Formula, Symmetry, Case, Theory, Result
cubic Be3Al5B4, "P-43m, cubic", -, r2SCAN meta-GGA, density 2.63 g/cm³; energy above competing phases 109 meV/atom; cohesive energy 4.48 eV/atom; states at Fermi level 0.16 per eV per atom
Ta3In5Pb2Bi5, P4/nmm, -, DFT (PBEsol), net magnetic moment 0.0 μB/atom
tetragonal LiIn2AsS2, "I-4m2, tetragonal", -, HSE06 hybrid DFT, computed band gap 1.6 eV
tetragonal Ba3PtS2 (110), "I4/mmm, tetragonal", -, r2SCAN meta-GGA, surface energy 0.4 J/m2
cubic LuCu, "Pm-3m, cubic", "wavelength: 555, thickness: 10", "PBEsol, from the optical spectrum", plasma energy of the free electrons 5.52 eV
monoclinic Sr3LaBi3, "C2, monoclinic", -, "strained cells' levels (r2SCAN, without spin-orbit coupling)", electrons' deformation potential 2.0 eV
BeGa2O4, I-42d, -, r2SCANh, volume 10 Å³/atom
trigonal Ag3Zn5Al3, "P3m1, trigonal", -, r2SCAN meta-GGA, volume 16 Å³/atom